Calculated properties

At the DFT (PBEsol) level, a neutral Al_Ag center in La3Ag2Al7 (space group R-3m) (48-atom supercell) shows a density of states within about 0.4 eV of the Fermi level of 0.404 states/eV per atom.

At the r2SCAN meta-GGA level, Ti2GaC MAX phase (space group P63/mmc) shows a density of states within about 0.4 eV of the Fermi level of 0.356 states/eV per atom.

At the DFT-LDA level, Pb substituting for In (6-fold site) in a sheet of In3Se4 (1 in 12) shows a density of states within about 0.4 eV of the Fermi level of 0.182 states/eV per atom.

At the r2SCAN meta-GGA level, a neutral Hf-on-Al antisite (site 2 of 4) in Sc3HfAl8 (space group Cm) (36-atom cell) shows a density of states within about 0.4 eV of the Fermi level of 0.533 states/eV per atom.

According to r2SCAN meta-GGA, a neutral La_In center (next to 2 In and 8 La) in La5In3 (space group C2/c) (32-atom supercell) has a density of states within about 0.4 eV of the Fermi level of 1.032 states/eV per atom.

According to DFT (PBEsol), a Ni_Pd center (site 1 of 2) in Pd4Al (space group P2_13) (Ni doping level: 6.25%) has a density of states within about 0.4 eV of the Fermi level of 0.748 states/eV per atom.

According to r2SCAN+rVV10, a Mo_Au center in L10 AuCu (site fraction 1/16) has a density of states within about 0.4 eV of the Fermi level of 0.361 states/eV per atom.

At the v2-sregTM level, a vanadium dopant on a Zr site (site 1 of 2) in ZrCo3B2 (space group R-3m) (site fraction 1/6) shows a density of states within about 0.4 eV of the Fermi level of 0.524 states/eV per atom, a spin polarisation near the Fermi level of -1.04 %, a net spin moment of the cell of 1.015 μB and a largest spin moment on one atom of 0.984 μB.

At the DFT-LDA level, a Fe_V center in NbV2Ga2 (space group P4/mbm) (site fraction 1/12) shows a density of states within about 0.4 eV of the Fermi level of 0.700 states/eV per atom, a spin polarisation near the Fermi level of 2.41 %, a net spin moment of the cell of 1.796 μB and a largest spin moment on one atom of 1.634 μB.

At the BEEF-vdW level, CaV4O10 (space group Pm) shows a density of states within about 0.4 eV of the Fermi level of 0.220 states/eV per atom, a spin polarisation near the Fermi level of 31.29 % and a largest spin moment on one atom of 0.689 μB.

At the r2SCAN+D3(BJ)-ATM level, a neutral Br_Cl center in a sheet of AgBrCl (36-atom supercell) shows a density of states within about 0.4 eV of the Fermi level of 0.769 states/eV per atom.

According to DFT (PBEsol), Mg2Ga (space group P63/mmc) has a density of states within about 0.4 eV of the Fermi level of 0.403 states/eV per atom.

According to r2SCAN+SOC, YTaGe (space group I4/mmm) has a density of states within about 0.4 eV of the Fermi level of 0.807 states/eV per atom.

At the r2SCAN meta-GGA level, VNbMo2O10 (space group P4mm) shows a density of states within about 0.4 eV of the Fermi level of 0.257 states/eV per atom, a spin polarisation near the Fermi level of -9.93 % and a largest spin moment on one atom of 0.656 μB.

According to vdW-DF2, a neutral V_Al center (site 2 of 2) in RuPt2CuAl2 (space group P-4m2) (24-atom supercell) has a density of states within about 0.4 eV of the Fermi level of 0.847 states/eV per atom.

At the r2SCAN meta-GGA level, a Bi_Sb center in Sr2Au2Sb (space group Immm) (Bi doping level: 25%) shows a density of states within about 0.4 eV of the Fermi level of 0.412 states/eV per atom.

At the GAM level, Ti3WSi8 (space group C222) shows a density of states within about 0.4 eV of the Fermi level of 0.313 states/eV per atom.

According to DFT (PBEsol), Sb substituting for Pb in Pb2TiNbO6 (space group P4/mmm) (1 in 8) has a density of states within about 0.4 eV of the Fermi level of 0.319 states/eV per atom.

According to DFT (PBEsol), Tb substituting for Y in Y2ScGa9 (space group P4/mmm) (1 in 4) has a density of states within about 0.4 eV of the Fermi level of 0.560 states/eV per atom, a spin polarisation near the Fermi level of -33.57 %, a net spin moment of the cell of 5.737 μB and a largest spin moment on one atom of 5.894 μB.

According to r2SCAN meta-GGA, an Ag_Au center in Y3AuZn2 (space group P-3m1) (site fraction 1/6) has a density of states within about 0.4 eV of the Fermi level of 0.675 states/eV per atom.

At the DFT (PBEsol) level, a Pb_Mg center (3-fold site) in Ba6Mg7 (space group R-3m) (site fraction 1/14) shows a density of states within about 0.4 eV of the Fermi level of 1.031 states/eV per atom.

According to DFT (PBEsol), Y4IrIn (space group F-43m) has a density of states within about 0.4 eV of the Fermi level of 0.832 states/eV per atom.

At the optPBE-vdW level, a neutral V_Cu center in NbPtCu (space group P-6m2) (36-atom supercell) shows a density of states within about 0.4 eV of the Fermi level of 0.639 states/eV per atom.

At the N12 level, Hg substituting for Al in MgZnGaAl2 (space group I4mm) (1 in 10) shows a density of states within about 0.4 eV of the Fermi level of 0.244 states/eV per atom.

According to DFT (PBEsol), a Sr_Ca center (11-fold site) in Ca2AuGe2 (space group C2/m) (site fraction 1/12) has a density of states within about 0.4 eV of the Fermi level of 0.311 states/eV per atom.

According to HSE06 hybrid DFT, a neutral W_Mo center in ordered W0.8Mo0.2 (space group I4/m) (25-atom supercell) has a density of states within about 0.4 eV of the Fermi level of 0.370 states/eV per atom.

According to N12, ordered Hf0.75Ti0.25N (space group Cmmm) has a density of states within about 0.4 eV of the Fermi level of 0.385 states/eV per atom.

According to r2SCAN meta-GGA, Rh substituting for Si in Mn3Si (space group Fm-3m) (6.25% Rh) (remark: doubtful: the cells may be in different spin or electronic states, so their differences needn't come from the stated change) has a density of states within about 0.4 eV of the Fermi level of 0.591 states/eV per atom, a spin polarisation near the Fermi level of 72.72 %, a net spin moment of the cell of 10.98 μB and a largest spin moment on one atom of 3.360 μB.

According to r2SCAN meta-GGA, a neutral Co_Pd center in Sc4Rh2CoPd (space group R-3m) (32-atom supercell) (remark: doubtful: the cells may be in different spin or electronic states, so their differences needn't come from the stated change) has a density of states within about 0.4 eV of the Fermi level of 0.432 states/eV per atom and a net spin moment of the cell of 3.846 μB.

According to r2SCAN meta-GGA, a Ge_Sb center in InAu2Sb (space group P4/mmm) (site fraction 1/8) has a density of states within about 0.4 eV of the Fermi level of 0.398 states/eV per atom.

According to GFN1-xTB (tight binding), a neutral Si_Ge center (site 5 of 7) in ordered Ge1.75Si0.25C (space group P3m1) (36-atom supercell) has a density of states within about 0.4 eV of the Fermi level of 0.185 states/eV per atom.

At the HSE12s level, a neutral V_Ni center in Rh3NiB2 (space group C2/m) (36-atom supercell) shows a density of states within about 0.4 eV of the Fermi level of 0.421 states/eV per atom.